{"formula": "YNi2Ge", "sg": "P63/mmc", "xc": "SCAN+rVV10", "remark": "doubtful: it includes the strain energy of another functional's geometry", "enthalpy of formation [eV atom⁻¹]": -0.7}
{"formula": "PdTe2O6F2", "sg": "P-3", "xc": "r2SCAN+rVV10", "enthalpy of formation [eV atom⁻¹]": -0.9}
{"formula": "Mg3YLu2Rh2Au", "sg": "Amm2", "xc": "PET-OMat-S (machine-learned potential)", "enthalpy of formation [eV atom⁻¹]": -0.7}
{"formula": "Y2Zn2Cd", "sg": "P4/mbm", "xc": "PET-OMAD-S (machine-learned potential)", "enthalpy of formation [eV atom⁻¹]": -0.4}
{"formula": "ZrNiSi3", "sg": "Cmmm", "xc": "r2SCAN+rVV10", "remark": "doubtful: it includes the strain energy of another functional's geometry", "enthalpy of formation [eV atom⁻¹]": -0.6}
{"formula": "CsTaI6", "sg": "C2/m", "xc": "HSE06", "enthalpy of formation [eV atom⁻¹]": -0.9}
{"formula": "Fe3B", "sg": "I-42m", "xc": "OFR2", "remark": "doubtful: it includes the strain energy of another functional's geometry", "enthalpy of formation [eV atom⁻¹]": -0.2}
{"formula": "Mo4S3SeTe4", "sg": "P3m1", "xc": "LDA", "remark": "doubtful: it includes the strain energy of another functional's geometry", "enthalpy of formation [eV atom⁻¹]": -0.6}
{"formula": "Cs2SI2Br4", "sg": "I4/mmm", "xc": "HSE06", "enthalpy of formation [eV atom⁻¹]": -0.8}
{"formula": "VMoSiC3", "sg": "P3m1", "xc": "SCAN", "remark": "doubtful: it includes the strain energy of another functional's geometry", "enthalpy of formation [eV atom⁻¹]": 0.2}
{"formula": "MoZr2N", "sg": "Immm", "xc": "MACE-MPA-0 (machine-learned potential)", "enthalpy of formation [eV atom⁻¹]": -0.8}
{"formula": "Pd7Al3", "sg": "C2/m", "xc": "LDA", "remark": "doubtful: it includes the strain energy of another functional's geometry", "enthalpy of formation [eV atom⁻¹]": -0.8}
{"formula": "ordered Ga0.5Al0.5Ni", "sg": "Fm-3m", "xc": "PBEsol", "enthalpy of formation [eV atom⁻¹]": -0.6}
{"formula": "Fe2Ga2Te5", "sg": "P-3m1", "xc": "LDA", "remark": "not the ground state; doubtful", "enthalpy of formation [eV atom⁻¹]": 0.0}
{"formula": "BaPbCl", "sg": "R-3m", "xc": "LDA", "remark": "doubtful: it includes the strain energy of another functional's geometry", "enthalpy of formation [eV atom⁻¹]": -1.6}
{"formula": "IrCuN4", "sg": "Cmmm", "xc": "SevenNet-l3i5 (machine-learned potential)", "enthalpy of formation [eV atom⁻¹]": 1.3}